Q: What does r²SCAN give for a (010)-oriented surface of potassium gold cobalt oxide K<sub>2</sub>AuCoO<sub>4</sub> [Amm2] (d<sub>slab</sub> = 6.6 Å)?
A: The E<sub>vac</sub> − E<sub>VBM</sub> is 3.41 eV.